clean Pd(111) surface, surface Pd atom (bonded to 9 Pd, and to W of the adsorbate; 0.1 Å below the adsorbate-free surface's top heavy atom) beside reacted W(CO)6 (split into C5O5W (on Pd) and CO (on Pd)), θ = 0.95 nm⁻² by r2SCAN ΔSCF on r2SCAN+rVV10 geometries (remark: its lab check passed, but had no case like this; other products may be lower) => Pd 3d5/2 core-level binding energy (CLBE, Fermi-level reference, aligned to one measured peak) 335.57 eV, Pd 3d5/2 binding energy shift relative to the substrate peak 0.49 eV, initial-state Pd 3d5/2 chemical shift referenced to the substrate signal 0.24 eV, final-state (screening) contribution to the Pd 3d5/2 binding energy shift from the substrate line 0.25 eV